Computed values

1. cubic indium sesquioxide, Zn<sub>In</sub>, spin-1 defect with charge +1, at the indium site surrounded by 6 oxygen atoms at an average of 2.19 Å, symmetry close to C2: DD-PBE0 on HSE06 geometries (remark: a lower, rearranged state exists) total net spin on indium atoms -0.05 electrons, total net spin on oxygen atoms 2.04 electrons, total net spin on zinc atoms 0.01 electrons
2. zinc-blende indium(III) phosphide, P<sub>i</sub>, q = +2, S = 1/2, approximately C_3v symmetry: r2SCAN on HSE06 geometries (remark: this charge is never the stable one) total net spin on indium atoms 0.13 electrons, total net spin on phosphorus atoms 0.87 electrons